Simulation summary

Ru(0001) with a quarter monolayer of atomic oxygen adsorbed at hcp hollows in a (2×2) arrangement, surface Ru atom (bonded to 9 Ru, and to Cl of the adsorbate; 1.2 Å below the adsorbate-free surface's top heavy atom; one of 3 alike) beside reacted SiMe2Cl2 (split into C2H6ClSi (on O and Ru) and Cl (on Ru)), coverage 0.99 per nm² / r²SCAN on r²SCAN+rVV10 geometries (remark: other products may be lower) / Bader charge of Ru (ground state) 0.10 e / Bader charge of Ru (with the core hole, counting its charge) -0.19 e / range of the initial-state Ru 3d5/2 shifts over the like atoms (highest less lowest) 0.09 eV
H2O adsorbed on α-cristobalite SiO2(101) with a mixed termination of 2.4 trimethylsiloxy and 2.4 OH nm⁻², coverage 0.61 per nm², intact / rev-vdW-DF2//r²SCAN+rVV10 (remark: not checked against measurements; one of several forms of this termination) / adsorption energy (negative if bound) -0.74 eV
Si, carbon interstitial, charge +1, C2v symmetry, local vibrational mode: the 2nd highest of 2 / RPBE at r²SCAN's lattice / harmonic wavenumber (64-site cell) 865 cm-1
amorphous phase of InGaZnO4 (270 K/ps quench), Zn atom (bonded to 4 O; 3.71 Å from the defect) at an O vacancy (charge 0; the missing O was bonded to 1 In and 2 Ga; nearest metals Ga at 1.7 Å, In at 2.0 Å, Ga at 2.1 Å, Ga at 3.0 Å and Zn at 3.3 Å) / r2SCAN meta-GGA (remark: such values missed their lab check; a learned potential made the glass) / quadrupole coupling C_Q of ⁶⁷Zn -17.9 MHz / field-gradient asymmetry η 0.53
adsorbate-free β-Si3N4(0001), Cl atom (in ClH2Si; bonded to Si, and to Si of the surface) of reacted SiH2Cl2 (split into ClH2Si (on N and Si) and Cl (on Si)), coverage 0.67 per nm² / r²SCAN+rVV10 (remark: the surface is metastable, as it has a lower form; other products may be lower) / bond length Cl-Si 2.17 Å / bond length Cl-Si (to the surface) 2.30 Å / height above the adsorbate-free surface's top heavy atom 1.7 Å
HfO2(-111) (monoclinic, hydroxylated, 2.3 terminal OH nm⁻² + 2.3 bridging OH nm⁻²), surface Hf atom (bonded to 6 O; 1.5 Å below the adsorbate-free surface's top heavy atom) beside the adsorbed product of the step O-H* + (O)2Hf(C5H5)(NMe2)* → (O)3Hf(C5H5)* + HNMe2 (earlier: HfCp(NMe2)3 binds at O-H and loses NMe2 as HNMe2, then the grafted group loses NMe2 as HNMe2 to another O-H), coverage 0.76 per nm² / PBEsol ΔSCF on r²SCAN+rVV10 geometries (remark: its lab check passed, but had no case like this; the product may have lower forms; less sure for a transition metal in a compound) / core-level Hf 4f7/2 binding-energy shift (relative to the substrate's own line) 0.36 eV
a-Al2O3 slab with 7.2 surface OH per nm², reaction O-H* + Si2H6 → O-SiH3* + SiH4, 1.11 nm² cell / rev-vdW-DF2//r²SCAN+rVV10 (remark: r2SCAN+rVV10 missed its lab check on barriers; one patch of a glass that a learned potential made; other bonds change too; the slab has a lower form) / transition-state energy (relative to the separated reactants) 0.43 eV
bare Mo(110), reaction [C4H7O]* + MoCl5 → Cl* + [C4H7O]MoCl4* at a full inhibitor layer of butanal (bound by butanal → C4H7O* + ½ H2; 5.9 per nm²), less one molecule per cell,, 1.54 nm² cell, gas at 10 Pa / transition-state theory on r²SCAN+rVV10 (remark: not checked against measurements; each molecule is taken to wait as the bound ion; from a constrained structure, not a true saddle; the adsorbed precursor is ionized, so this holds only at about one per cell; the product can fall back, so it assumes a further step that takes 1 s; the rate leaves out the wait in a deeper state, so may be far too fast; the top may be a constrained point on the way into the layer; with estimated vibrations) / log10 of the net rate per site in s⁻¹, ignoring competing reactions (250 °C) 1.3 / log10 of the net rate per site in s⁻¹, ignoring competing reactions (400 °C) 0.4 / log10 of the net rate per site in s⁻¹, ignoring competing reactions (550 °C) -2.0
gas-phase reaction e + WH2F2 → WHF2 + H⁺ + 2e / B2GP-PLYP-D3(BJ)//ωB97X-D3(BJ) (remark: not checked against measurements; a ground state's spin is unsure) / thermochemical threshold energy at 0 K 16.50 eV
the gas-phase dissociation Te(iPr)Cl → TeCl + iPr / r²SCAN-D4//ωB97X-D3(BJ) (remark: not checked against measurements) / bond dissociation energy at 0 K 1.88 eV
CH-covered Al-terminated θ-CuAl2(001), 1.46 nm² cell / rev-vdW-DF2 (remark: the surface itself rearranges) / work function (9.6 per nm²) 3.88 eV / mean Bader charge per adsorbate (9.6 per nm²) -2.09 e
3C-SiC crystal (F-43m) with 1.8×10²¹ gallium atoms per cubic centimeter incorporated on 3.7% of its silicon sites, periodic array of neutral dopants, at the undoped r2SCAN lattice / r2SCAN meta-GGA (remark: not checked against measurements) / change from spin-orbit coupling in the Fermi level's depth in the band (undoped host with as many holes in rigid bands) 0.005 eV
slab model of the orthorhombic Pca21 Hf0.5Zr0.5O2 (110) surface (free-standing, 10 cation layers), polar axis c, Hf and Zr in alternate planes, bare / r²SCAN+rVV10 (remark: not checked against measurements) / mean bond length in cation layer 1 (counted from the surface, mean of both faces) 2.069 Å / mean bond length in cation layer 2 (counted from the surface, mean of both faces) 2.132 Å / mean bond length in cation layer 3 (counted from the surface, mean of both faces) 2.135 Å / mean bond length in cation layer 4 (counted from the surface, mean of both faces) 2.140 Å / mean bond length in cation layer 5 (counted from the surface, mean of both faces) 2.139 Å
Si(OH)3-NH2 + H3O⁺ acid hydrolysis reaction in water (Si–N cleavage, silicon nitride cluster model), 1 further explicit water, etchant at 1 mol/L, associative path / DLPNO-CCSD(T)/CBS//B3LYP-D4 plus ωB97M-V/SMD solvation (remark: this method missed its lab check; with so few waters the separated reactants lie too high, so the etchant seems too reactive; ωB97M-V's Si-N barriers are far below those from measured etch rates) / Gibbs energy barrier at 25 °C (largest rise from the reactants or any minimum reached first) 39.6 kJ/mol / log10 of the Eyring rate per bond in s⁻¹ (25 °C, 1 mol/L of etchant) 5.9
zinc-blende SiGe, manganese interstitial, an ordered alloy, net spin 4 μB at charge +1 and 3 μB at charge 0 / r2SCAN meta-GGA (remark: the spin is unsure) / mass-weighted displacement ΔQ between the charge states (+1/0) 1.68 amu^½ Å / largest displacement of an atom between the charge states (+1/0) 0.09 Å
W4 adsorbed on single-layer 1T-PtSe2, lowest form found, unreacted with the surface / rev-vdW-DF2 (remark: the same calculation in r2SCAN+rVV10 missed its lab check; includes a reaction with the surface; rests on an intact structure that is metastable against reacting with the surface) / binding energy per atom against isolated adatoms (positive if bound) -1.68 eV / energy to detach one atom as an isolated adatom -0.54 eV